Computed values

rVV10 run on TaPtSe3Te (Cm), sheet, 1 layer finished: formation energy = -0.30 eV/atom
r²SCAN+SOC run on ZnRh₃Ca₂ (R3̄m), neutral calcium antisite on the zinc site (Ca_Zn), 24-atom simulation cell finished: near-Fermi-level density of states (DOS, window half-width ≈ 0.4 eV) = 0.738 states/eV per atom
HISS run on Rh₂MgSi(001) surface (Cmcm), 7.0 Å thick film finished: E_vac − EF = 3.77 eV
r²SCAN run on Fe₂LaKO₆ (P4/mmm), neutral lanthanum vacancy (V_La), relative to the pure elements, supercell of 40 atoms finished: E_f = 12.80 eV
PBEsol+DMFT run on Sn₆Mn₆Sc (P6/mmm), germanium atom occupying a tin lattice site (Ge_Sn) (site 3 of 3), substituted fraction x = 1/18 finished: maximum dynamically screened moment of a d shell in the paramagnetic state = 2.313 μB, maximum instantaneous local moment of a d shell = 2.846 μB
DFT-LDA run on NiCuZnAl (P4mm), (110) surface, 6.1 Å film finished: calculated band gap Eg = 0.00 eV
r²SCAN run on CuNi, thin film exposing the (001) face, ~8 Å thick ({10-11} of the parent hexagonal lattice) finished: net spin moment = 0.19 μ_B/atom
MACE-MPA-0 (machine-learned potential) run on AuBa₂P (R3̄m) finished: compression modulus = 24 GPa
DFT-LDA run on K₅RbAs₂ (P3m1), neutral copper interstitial defect (Cuᵢ), relative to the pure elements, supercell of 24 atoms (remark: doubtful: it includes the strain energy of another functional's geometry) finished: E_f = 1.28 eV
r²SCAN-L run on zinc-blende SnC (F4̄3m) finished: atomic volume = 16.2 Å³ per atom
rev-vdW-DF2 run on Mo₃WS₃Te₅ (Pm), neutral molybdenum vacancy (V_Mo) (site 3 of 3), relative to the pure elements, supercell of 24 atoms (remark: doubtful: it includes the strain energy of another functional's geometry) finished: E_f = 3.75 eV
GGA-PBEsol run on CaSrGe(100) surface (P4/nmm), 12.2 Å thick film finished: E_vac − EF = 2.72 eV
PBEsol+D3(BJ) run on LiO₂(001) surface (Pbca), 3.7 Å thick film finished: ionization energy = 5.85 eV
GGA-PBEsol run on TaNiSi (R-3m) finished: near-Fermi-level density of states (DOS, window half-width ≈ 0.2 eV) = 0.548 states/eV per atom, G_Hill = 65.10 GPa, E_Hill = 175.1 GPa, elastic tensor component C11 = 273.6 GPa, elastic tensor component C12 = 124.3 GPa, elastic tensor component C13 = 149.8 GPa
r²SCAN run on HgAg₂GeSeTe₃(010) surface (Cm), 13.3 Å thick film finished: mean nearest-neighbour distance = 2.566 Å, slab thickness d between the centres of the outermost atoms = 13.31 Å, smallest interatomic separation = 2.383 Å
r²SCAN+SOC run on HfCo₂Si₂ (I4/mmm), indium atom occupying a silicon lattice site (In_Si), substituted fraction x = 1/10 finished: near-Fermi-level density of states (DOS, window half-width ≈ 0.4 eV) = 0.508 states/eV per atom